Simulation summary

formula; symmetry; case; theory; atomic volume [Å³ per atom]
tetragonal K4PtNiH4; P4/mmm, #123; -1% uniaxial strain parallel to [110]; GGA-PBEsol; 19.3